Relaxed structures from a DFT study of these cases:
- a Si vacancy with added H near the interface of Si3N4 on Si(001)
- a Si vacancy near the interface of Si3N4 on Si(001)

They can include metastable forms and reference structures, such as a clean host or a free molecule. Learned potentials proposed many of the starting structures, and made any amorphous part.

A periodic cell (H19N72Si162, charge +1), relaxed in r2SCAN:
253
Lattice="11.5491 0 0 0 11.5491 0 0.5542 0.4135 28.1478" pbc="T T T"
N 6.863 3.518 0.029
Si 6.571 8.933 0.03
N 11.407 5.012 0.08
N 6.569 10.622 0.121
H 0.099 5.984 0.238
N 4.039 3.939 0.452
N 4.165 0.203 0.566
Si 9.726 0.449 0.779
Si 9.735 8.458 0.946
Si 9.929 4.547 0.973
Si 2.482 3.457 1.133
Si 5.639 3.795 1.209
Si 2.555 11.513 1.232
Si 2.821 7.719 1.338
Si 5.654 11.403 1.408
Si 5.22 7.827 1.548
Si 9.97 2.362 2.217
Si 2.13 5.659 2.356
Si 9.778 6.383 2.373
Si 5.888 5.802 2.517
Si 9.644 10.193 2.471
Si 5.99 1.915 2.581
Si 2.171 9.635 2.585
Si 2.273 1.808 2.704
Si 5.724 9.671 2.934
Si 8.035 2.169 3.734
Si 0.186 6.056 3.713
Si 0.204 2.154 3.795
Si 7.88 6.053 3.78
Si 0.102 9.881 3.774
Si 3.97 5.774 3.905
Si 7.836 9.848 3.954
Si 4.147 1.942 4.068
Si 3.849 9.736 4.23
Si 0.18 4.115 5.133
Si 7.932 4.088 5.14
Si 0.165 0.226 5.198
Si 7.897 0.272 5.231
Si 0.164 7.926 5.16
Si 4.052 3.939 5.332
Si 3.952 7.703 5.342
Si 7.854 7.889 5.258
Si 4.005 0.127 5.502
Si 9.811 0.187 6.61
Si 2.061 4.047 6.592
Si 6.027 4.055 6.603
Si 9.826 4.074 6.554
Si 2.017 7.857 6.636
Si 5.934 7.851 6.63
Si 9.807 7.869 6.581
Si 2.01 0.209 6.696
Si 6.014 0.196 6.694
Si 9.815 2.151 7.938
Si 2.034 2.158 8
Si 5.983 2.153 8.002
Si 2.045 5.949 8
Si 5.977 5.96 8.024
Si 9.807 5.967 7.989
Si 2.058 9.782 7.995
Si 5.968 9.776 8
Si 9.804 9.783 7.974
Si 7.915 2.148 9.343
Si 4.004 2.162 9.304
Si 3.996 5.998 9.336
Si 4.007 9.797 9.326
Si 11.688 2.153 9.374
Si 7.896 5.998 9.403
Si 11.708 5.965 9.399
Si 7.883 9.765 9.365
Si 11.71 9.767 9.382
Si 4.001 0.204 10.622
Si 7.9 0.19 10.653
Si 11.71 0.189 10.67
Si 3.988 4.072 10.691
Si 7.907 4.053 10.747
Si 11.703 4.058 10.772
Si 3.991 7.899 10.757
Si 7.879 7.904 10.835
Si 11.719 7.865 10.81
Si 5.934 0.207 11.941
Si 2.098 0.208 12.001
Si 5.913 4.099 12.027
Si 9.806 11.696 12.036
Si 2.108 4.111 12.114
Si 9.807 4.07 12.155
Si 2.098 7.918 12.204
Si 5.886 7.895 12.164
Si 9.818 7.913 12.221
Si 5.897 2.107 13.307
Si 2.09 2.104 13.396
Si 9.81 2.051 13.368
Si 5.944 9.924 13.402
Si 5.887 5.909 13.531
Si 2.055 9.94 13.484
Si 2.132 5.961 13.604
Si 9.779 5.971 13.582
Si 9.894 9.9 13.558
Si 7.823 2.019 14.585
Si 11.725 2.124 14.739
Si 4.011 2.35 14.675
Si 7.866 9.772 14.743
Si 4.005 10.08 14.758
Si 7.793 5.857 14.91
Si 11.73 6.065 14.937
Si 11.811 10.111 15.046
Si 4.05 5.832 15.056
Si 4.251 8.095 15.899
Si 7.68 11.728 15.991
Si 7.779 3.773 16.085
Si 11.587 3.995 16.054
Si 7.822 7.852 16.15
Si 0.326 8.067 16.225
Si 11.687 0.692 16.626
H 2.916 0.882 16.61
Si 3.934 3.682 16.651
Si 3.57 11.135 16.954
H 9.579 9.812 17.115
Si 9.702 3.24 17.287
Si 9.79 8.33 17.289
Si 2.471 8.473 17.26
Si 9.477 0.794 17.401
Si 5.983 8.43 17.495
Si 1.592 3.297 17.636
Si 5.881 11.577 17.563
Si 6.145 3.14 17.68
N 2.469 10.125 17.962
N 0.937 1.622 18.108
N 6.198 10.002 18.277
N 2.805 7.266 18.449
N 6.268 1.484 18.508
H 6.371 6.46 18.702
N 5.696 7.222 18.697
H 11.594 7.196 18.84
N 9.765 4.053 18.867
N 1.299 4.492 18.919
H 7.028 9.968 18.883
N 6.623 4.284 18.953
N 11.262 9.942 19.226
N 4.001 5.013 19.414
Si 4.201 6.734 19.362
Si 1.39 7.324 19.439
Si 9.962 11.134 19.395
Si 1.443 10.194 19.49
Si 9.96 8.682 19.581
Si 8.205 4.066 19.69
Si 11.301 4.222 19.745
Si 0.648 1.313 19.905
N 8.87 10.001 20.098
Si 5.347 4.25 20.206
Si 2.439 4.886 20.238
Si 6.435 1.663 20.257
N 1.753 8.78 20.343
N 10.642 0.733 20.399
N 1.746 11.594 20.518
N 7.832 2.612 20.625
N 0.461 2.857 20.587
H 10.02 1.479 20.705
N 5.108 2.662 20.721
N 1.73 6.36 20.757
H 4.075 10.22 20.799
N 9.387 7.722 20.948
H 6.189 8.668 20.963
N 8.396 5.04 21.102
N 4.162 7.139 21.119
N 10.972 5.017 21.267
Si 2.599 7.76 21.425
N 6.026 0.537 21.525
H 6.502 5.763 21.593
Si 8.414 9.167 21.569
N 5.762 5.075 21.662
Si 9.636 6.12 21.678
N 6.68 9.205 21.677
N 3.055 4.374 21.789
N 4.017 10.375 21.807
Si 11.262 3.424 22.012
Si 8.313 3.574 22.004
Si 2.669 11.467 22.095
Si 4.897 1.756 22.172
Si 4.265 5.698 22.189
N 3.181 1.552 22.338
Si 5.734 10.534 22.27
N 9.79 2.741 22.375
H 11.587 8.792 22.505
Si 2.515 3.083 22.811
H 11.008 11.57 22.773
N 11.314 7.953 23.007
N 2.406 8.094 23.014
N 0.833 2.995 23.185
N 8.989 9.508 23.21
N 9.316 6.39 23.412
N 8.008 3.783 23.711
N 2.084 10.836 23.687
N 8.232 0.916 23.849
N 5.449 2.003 23.818
Si 9.839 8.056 23.82
N 10.896 11.513 23.786
Si 9.117 2.384 23.904
N 4.216 5.947 23.894
Si 1.129 7.416 23.865
N 1.373 5.776 24.049
N 6.069 10.786 23.982
H 4.419 7.9 24.22
Si 2.671 9.255 24.227
Si 9.242 11.054 24.164
N 3.099 3.513 24.345
Si 6.599 0.847 24.434
H 0.599 5.277 24.477
Si 8.405 5.306 24.475
N 4.297 8.822 24.632
Si 2.83 5.187 24.723
Si 0.822 11.531 24.721
Si 11.998 2.725 24.818
N 7.053 6.283 24.87
Si 5.498 5.633 24.994
N 10.293 2.491 25.066
Si 4.476 2.781 25.06
N 1.427 8.43 25.252
Si 5.556 9.744 25.267
N 1.318 1.47 25.505
N 10.12 8.379 25.537
N 5.243 4.132 25.772
N 8.832 10.815 25.845
N 11.962 4.074 25.872
N 9.125 4.868 26.009
N 11.941 10.697 26.105
N 6.587 0.973 26.177
Si 10.324 3.71 26.238
Si 11.696 9.021 26.219
N 3.939 1.719 26.309
N 6.992 8.822 26.272
Si 8.839 9.202 26.342
Si 6.776 7.059 26.429
N 2.817 5.325 26.464
N 5.194 6.515 26.544
N 4.749 10.556 26.504
Si 2.317 1.704 26.925
Si 5.044 0.609 26.989
H 4.011 10.027 26.951
Si 8.015 11.916 27.022
Si 1.422 4.563 27.14
Si 4.446 5.058 27.051
H 10.297 3.251 27.626
Si 8.588 5.067 27.676
N 7.79 6.564 27.681
Si 12.015 11.063 27.788
N 9.042 1.317 27.889
N 2.063 3.172 27.925
N 11.616 9.239 27.991
N 2.049 11.874 27.986
H 7.754 2.962 28.125
H 8.384 7.294 28.065
H 2.988 8.313 28.057
N 8.855 8.98 28.052

A periodic cell (H19N72Si162, charge +1), relaxed in r2SCAN:
253
Lattice="11.5491 0 0 0 11.5491 0 0.5542 0.4135 28.1478" pbc="T T T"
N 6.848 3.521 0.032
Si 6.549 8.94 0.037
N 11.393 5.014 0.087
N 6.547 10.629 0.121
H 0.092 5.983 0.248
N 4.026 3.932 0.46
N 4.149 0.214 0.571
Si 9.707 0.453 0.785
Si 9.915 4.551 0.977
Si 9.711 8.462 0.96
Si 2.47 3.453 1.139
Si 5.628 3.796 1.214
Si 2.541 11.515 1.236
Si 2.81 7.722 1.34
Si 5.64 11.41 1.41
Si 5.207 7.831 1.553
Si 9.96 2.365 2.218
Si 2.123 5.661 2.355
Si 9.767 6.387 2.377
Si 5.88 5.805 2.516
Si 9.629 10.2 2.479
Si 5.984 1.918 2.582
Si 2.163 9.637 2.588
Si 2.265 1.806 2.71
Si 5.716 9.677 2.935
Si 8.03 2.169 3.733
Si 0.181 6.061 3.708
Si 0.198 2.154 3.791
Si 7.871 6.055 3.78
Si 0.094 9.888 3.771
Si 3.965 5.777 3.903
Si 7.826 9.854 3.959
Si 4.143 1.942 4.067
Si 3.843 9.742 4.232
Si 0.185 4.117 5.12
Si 7.932 4.088 5.134
Si 0.165 0.231 5.197
Si 7.895 0.277 5.234
Si 0.166 7.932 5.152
Si 4.055 3.94 5.327
Si 3.955 7.707 5.338
Si 7.854 7.892 5.255
Si 4.007 0.131 5.505
Si 9.835 4.07 6.532
Si 9.814 0.192 6.609
Si 2.064 4.048 6.58
Si 6.031 4.055 6.595
Si 2.019 7.863 6.627
Si 5.938 7.853 6.626
Si 9.812 7.871 6.57
Si 2.011 0.216 6.695
Si 6.017 0.202 6.697
Si 9.825 2.16 7.931
Si 2.043 2.165 7.997
Si 5.989 2.159 8.003
Si 2.058 5.952 7.98
Si 5.988 5.958 8.012
Si 9.831 5.96 7.96
Si 2.068 9.787 7.986
Si 5.979 9.778 7.996
Si 9.818 9.786 7.965
Si 4.012 2.173 9.306
Si 7.929 2.163 9.336
Si 4.005 5.988 9.317
Si 4.018 9.799 9.318
Si 11.696 2.166 9.37
Si 7.928 5.975 9.365
Si 11.721 5.958 9.375
Si 7.898 9.766 9.357
Si 11.723 9.772 9.376
Si 4.015 0.208 10.61
Si 7.93 0.201 10.636
Si 11.73 0.199 10.66
Si 3.995 4.086 10.694
Si 4.011 7.888 10.728
Si 7.915 4.063 10.751
Si 11.728 4.073 10.766
Si 7.937 7.874 10.784
Si 11.745 7.856 10.782
Si 5.959 0.227 11.917
Si 2.116 0.233 11.998
Si 5.921 4.094 12.033
Si 9.829 11.705 12.031
Si 2.115 4.099 12.127
Si 9.829 4.085 12.143
Si 5.944 7.811 12.081
Si 2.118 7.891 12.18
Si 9.855 7.9 12.2
Si 6.094 9.848 13.225
Si 5.902 2.126 13.295
Si 2.136 2.122 13.4
Si 9.856 2.069 13.356
Si 2.083 9.928 13.421
Si 9.964 9.889 13.533
Si 5.881 5.906 13.551
Si 2.142 5.963 13.613
Si 9.793 5.975 13.585
Si 7.849 2.051 14.54
Si 4.148 9.927 14.508
Si 11.766 2.12 14.742
Si 7.92 9.732 14.691
Si 4.032 2.211 14.809
Si 7.801 5.866 14.906
Si 11.738 6.064 14.947
Si 0.324 10.089 15.041
Si 4.033 5.885 15.113
Si 7.863 11.726 15.885
Si 4.353 11.759 15.895
Si 4.178 8.158 15.956
Si 7.801 3.78 16.078
Si 11.613 3.988 16.064
Si 7.796 7.86 16.156
Si 11.854 8.058 16.25
Si 11.763 0.688 16.641
Si 3.943 3.773 16.622
H 9.561 9.814 17.143
Si 9.721 3.242 17.286
Si 9.754 8.328 17.311
Si 2.396 8.554 17.345
Si 9.547 0.783 17.398
Si 5.934 8.493 17.478
Si 6.067 11.667 17.459
Si 1.631 3.305 17.644
Si 6.136 3.212 17.658
H 2.527 10.932 17.801
N 1.01 1.607 18.123
N 2.208 10.066 18.218
N 6.131 10.099 18.201
N 6.289 1.529 18.466
N 2.759 7.323 18.509
N 5.65 7.338 18.737
N 9.765 4.052 18.871
N 1.307 4.48 18.933
H 6.397 6.66 18.862
H 11.561 7.128 18.863
H 6.837 10.045 18.948
N 6.629 4.317 18.954
N 4.006 5.051 19.422
Si 4.168 6.781 19.393
N 11.113 9.904 19.379
Si 9.854 11.125 19.439
Si 1.335 7.287 19.498
Si 9.825 8.683 19.616
Si 8.202 4.07 19.69
Si 1.258 10.131 19.69
Si 11.299 4.229 19.754
Si 0.612 1.311 19.926
N 8.717 10.011 20.12
Si 6.42 1.666 20.235
Si 5.349 4.27 20.198
Si 2.453 4.864 20.243
N 10.561 0.786 20.349
N 1.594 8.707 20.487
H 9.948 1.554 20.607
N 7.817 2.611 20.619
N 0.441 2.858 20.598
N 1.61 11.564 20.64
N 5.095 2.671 20.692
N 1.721 6.304 20.79
H 4.006 10.237 20.815
N 9.298 7.723 20.981
N 8.377 5.035 21.109
H 6.087 8.601 21.068
N 4.13 7.147 21.157
N 10.946 5.022 21.274
N 5.991 0.533 21.503
Si 2.547 7.711 21.486
H 6.507 5.754 21.618
Si 8.325 9.162 21.606
N 5.754 5.08 21.667
Si 9.602 6.12 21.696
N 6.595 9.18 21.735
N 3.069 4.352 21.795
N 3.963 10.385 21.825
Si 11.238 3.428 22.021
Si 8.29 3.569 22.009
Si 2.621 11.469 22.144
Si 4.871 1.764 22.152
Si 4.257 5.69 22.204
N 3.157 1.554 22.336
Si 5.675 10.542 22.281
N 9.768 2.744 22.384
H 11.569 8.751 22.484
Si 2.495 3.081 22.821
H 10.989 11.561 22.785
N 11.287 7.943 23.029
N 2.388 8.067 23.072
N 0.811 2.999 23.192
N 8.946 9.506 23.228
N 9.287 6.387 23.426
N 7.982 3.781 23.717
N 2.06 10.828 23.731
N 5.426 2.012 23.805
Si 9.808 8.057 23.832
N 10.869 11.505 23.797
N 8.205 0.917 23.85
Si 9.093 2.384 23.91
N 4.199 5.936 23.907
Si 1.093 7.41 23.907
N 6.028 10.802 23.989
N 1.346 5.768 24.07
H 4.404 7.905 24.235
Si 9.211 11.055 24.171
Si 2.645 9.244 24.266
Si 6.571 0.858 24.434
N 3.071 3.509 24.358
H 0.578 5.258 24.497
Si 8.38 5.301 24.485
Si 2.809 5.184 24.735
N 4.276 8.819 24.66
Si 0.788 11.526 24.743
Si 11.977 2.724 24.826
N 7.032 6.281 24.88
Si 5.48 5.628 25.007
N 10.27 2.488 25.072
Si 4.454 2.779 25.059
N 1.394 8.425 25.291
Si 5.534 9.752 25.277
N 1.291 1.467 25.516
N 10.091 8.38 25.55
N 5.224 4.125 25.78
N 11.94 4.066 25.887
N 8.803 10.819 25.851
N 9.105 4.864 26.015
N 11.899 10.699 26.126
N 6.565 0.985 26.178
Si 10.302 3.704 26.247
Si 11.661 9.023 26.244
N 3.917 1.716 26.308
N 6.97 8.824 26.278
Si 6.756 7.06 26.438
Si 8.811 9.207 26.351
N 2.8 5.321 26.475
N 4.733 10.56 26.518
N 5.176 6.509 26.557
Si 2.297 1.702 26.93
Si 5.027 0.616 26.995
H 4.004 10.028 26.975
Si 7.993 11.924 27.023
Si 1.405 4.559 27.149
Si 4.429 5.051 27.061
H 10.271 3.251 27.636
Si 8.573 5.071 27.682
N 7.776 6.569 27.685
Si 11.993 11.065 27.806
N 9.024 1.319 27.893
N 2.048 3.168 27.933
N 11.595 9.24 28.013
N 2.031 11.872 27.993
H 7.739 2.966 28.125
H 8.367 7.3 28.072
H 2.978 8.32 28.058
N 8.832 8.988 28.061

A periodic cell (H19N72Si162, charge +1), relaxed in r2SCAN:
253
Lattice="11.5491 0 0 0 11.5491 0 0.5542 0.4135 28.1478" pbc="T T T"
N 6.848 3.536 0.019
Si 6.548 8.956 0.041
N 11.386 5.038 0.106
N 6.537 10.643 0.118
H 0.085 6.005 0.28
N 4.024 3.939 0.463
N 4.142 0.229 0.575
Si 9.703 0.457 0.796
Si 9.903 4.564 0.982
Si 9.71 8.471 0.956
Si 2.47 3.459 1.149
Si 5.63 3.796 1.208
Si 2.535 11.516 1.238
Si 2.814 7.709 1.333
Si 5.631 11.413 1.412
Si 5.21 7.823 1.547
Si 9.963 2.362 2.215
Si 2.125 5.65 2.358
Si 9.763 6.389 2.384
Si 5.884 5.796 2.513
Si 9.633 10.191 2.487
Si 5.99 1.91 2.574
Si 2.166 9.621 2.579
Si 2.268 1.797 2.71
Si 5.716 9.666 2.929
Si 8.037 2.136 3.721
Si 0.181 6.034 3.707
Si 0.2 2.126 3.787
Si 7.873 6.026 3.78
Si 0.102 9.855 3.77
Si 3.972 5.746 3.902
Si 7.825 9.817 3.956
Si 4.151 1.907 4.062
Si 3.845 9.703 4.229
Si 7.943 4.045 5.117
Si 0.193 4.08 5.114
Si 0.175 0.196 5.191
Si 7.903 0.239 5.224
Si 0.175 7.897 5.152
Si 4.066 3.899 5.319
Si 3.965 7.666 5.34
Si 7.855 7.853 5.258
Si 4.018 0.091 5.499
Si 9.841 4.016 6.518
Si 9.822 0.14 6.598
Si 2.074 3.994 6.57
Si 6.05 3.986 6.576
Si 2.029 7.808 6.627
Si 5.945 7.787 6.638
Si 9.818 7.82 6.564
Si 6.029 0.142 6.689
Si 2.022 0.166 6.69
Si 9.835 2.104 7.917
Si 9.835 5.897 7.939
Si 2.056 2.111 7.992
Si 6.006 2.095 7.991
Si 2.072 5.886 7.975
Si 6.014 5.864 8.003
Si 2.084 9.73 7.98
Si 5.999 9.717 7.994
Si 9.827 9.731 7.955
Si 4.031 2.097 9.295
Si 7.943 2.091 9.327
Si 4.03 5.872 9.297
Si 4.038 9.725 9.31
Si 11.704 2.095 9.356
Si 7.953 5.888 9.366
Si 11.721 5.872 9.35
Si 0.184 9.699 9.359
Si 7.919 9.7 9.36
Si 4.043 11.684 10.601
Si 7.947 11.687 10.636
Si 11.742 11.672 10.641
Si 4.001 3.981 10.713
Si 4.077 7.774 10.672
Si 11.755 7.762 10.744
Si 7.931 3.973 10.758
Si 11.722 3.992 10.76
Si 7.961 7.788 10.77
Si 5.981 0.18 11.92
Si 5.939 4.026 12.042
Si 9.855 11.626 12.025
Si 2.128 11.675 11.97
Si 2.089 3.953 12.135
Si 2.174 7.702 12.056
Si 5.984 7.766 12.075
Si 9.846 3.959 12.169
Si 9.879 7.791 12.185
Si 2.195 9.708 13.237
Si 6.115 9.806 13.231
Si 5.882 2.077 13.314
Si 9.891 1.937 13.427
Si 2.088 1.966 13.442
Si 5.918 5.861 13.542
Si 9.969 9.782 13.492
Si 2.165 5.837 13.573
Si 9.807 5.861 13.581
Si 7.843 1.992 14.543
Si 4.163 9.901 14.468
Si 7.949 9.721 14.702
Si 4.008 2.145 14.79
Si 0.446 9.676 14.796
Si 11.761 1.756 14.927
Si 7.827 5.833 14.928
Si 11.763 5.807 14.913
Si 4.056 5.861 15.07
Si 4.145 8.138 15.919
Si 7.801 11.705 15.945
Si 3.929 11.704 15.976
Si 7.827 3.725 16.083
Si 11.702 3.746 16.109
Si 11.838 7.785 16.193
Si 7.792 7.859 16.163
Si 1.545 11.131 16.444
Si 3.97 3.803 16.556
H 9.776 9.796 17.013
Si 9.58 0.778 17.333
Si 9.77 3.22 17.302
Si 9.783 8.314 17.283
Si 2.307 8.508 17.266
Si 5.912 11.67 17.42
Si 5.893 8.493 17.454
Si 6.118 3.217 17.647
Si 1.782 3.48 17.756
N 1.848 10.159 17.923
N 5.997 10.102 18.187
H 2.367 1.248 18.348
N 6.197 1.536 18.456
N 2.784 7.408 18.509
N 1.629 1.901 18.583
N 5.663 7.342 18.727
H 6.375 6.618 18.777
N 9.759 4.063 18.876
N 6.593 4.339 18.941
H 11.585 7.304 18.905
H 6.699 10.076 18.937
N 1.264 4.682 18.953
N 3.965 5.11 19.448
Si 4.179 6.833 19.399
Si 9.927 11.207 19.447
Si 1.371 7.394 19.519
N 11.109 9.948 19.468
Si 9.805 8.76 19.599
Si 1.248 10.214 19.625
Si 8.174 4.1 19.671
Si 11.282 4.339 19.773
Si 0.768 1.467 20.068
N 8.727 10.128 20.108
N 10.661 0.94 20.246
Si 6.373 1.702 20.223
Si 5.314 4.311 20.198
Si 2.409 4.975 20.295
N 1.754 8.847 20.419
H 10.034 1.695 20.506
N 7.785 2.644 20.605
N 5.06 2.716 20.701
N 0.458 3.02 20.669
N 1.637 11.594 20.667
N 1.722 6.442 20.84
H 4.001 10.28 20.851
N 9.251 7.802 20.956
N 8.344 5.083 21.081
H 6.08 8.643 21.085
N 4.161 7.21 21.167
N 10.907 5.145 21.282
N 5.962 0.583 21.509
Si 2.603 7.836 21.491
H 6.483 5.794 21.605
Si 8.318 9.251 21.587
N 5.737 5.113 21.671
Si 9.542 6.201 21.676
N 6.595 9.251 21.721
N 3.038 4.428 21.822
N 3.964 10.418 21.862
Si 8.257 3.622 21.992
Si 11.207 3.561 22.061
Si 4.847 1.814 22.163
Si 4.25 5.744 22.218
Si 2.623 11.501 22.176
N 3.126 1.607 22.348
Si 5.674 10.594 22.294
N 9.749 2.818 22.369
H 11.557 8.836 22.504
Si 2.468 3.143 22.835
H 10.991 11.603 22.793
N 11.277 8.007 23.017
N 2.382 8.141 23.076
N 0.784 3.079 23.217
N 8.943 9.575 23.212
N 9.247 6.46 23.407
N 7.958 3.84 23.704
N 8.194 0.974 23.849
N 5.405 2.05 23.815
Si 9.794 8.118 23.817
N 2.058 10.876 23.759
N 10.862 11.557 23.803
Si 9.075 2.446 23.897
N 4.185 5.985 23.921
Si 1.085 7.464 23.891
N 6.029 10.844 24
N 1.331 5.824 24.087
H 4.396 7.944 24.243
Si 9.2 11.11 24.17
Si 2.641 9.291 24.294
Si 6.562 0.904 24.444
N 3.055 3.556 24.371
H 0.566 5.328 24.538
Si 8.36 5.361 24.475
Si 2.794 5.231 24.75
N 4.273 8.856 24.674
Si 11.959 2.77 24.842
Si 0.775 11.57 24.759
N 7.009 6.328 24.884
Si 5.463 5.667 25.02
N 10.25 2.543 25.062
Si 4.436 2.818 25.07
N 1.383 8.465 25.291
Si 5.533 9.788 25.284
N 1.272 1.51 25.529
N 10.078 8.422 25.537
N 5.213 4.161 25.786
N 8.786 10.856 25.845
N 11.923 4.107 25.908
N 9.093 4.921 26.002
N 11.877 10.734 26.132
N 6.557 1.027 26.188
Si 10.278 3.753 26.242
Si 11.648 9.056 26.24
N 3.903 1.75 26.316
N 6.963 8.856 26.28
Si 8.801 9.243 26.346
Si 6.743 7.093 26.447
N 2.789 5.353 26.492
N 4.724 10.598 26.517
N 5.165 6.539 26.574
Si 2.285 1.729 26.942
Si 7.982 0.401 27.029
Si 5.017 0.651 27
H 4.012 10.057 26.989
Si 4.42 5.078 27.074
Si 1.396 4.588 27.169
H 10.206 3.268 27.618
Si 8.564 5.1 27.678
N 7.764 6.596 27.692
Si 11.985 11.082 27.814
N 9.02 1.328 27.906
N 2.037 3.191 27.944
N 11.592 9.254 28.008
N 2.022 11.89 27.995
H 7.748 2.984 28.112
H 8.364 7.323 28.07
H 2.978 8.298 28.052
N 8.832 9.012 28.055
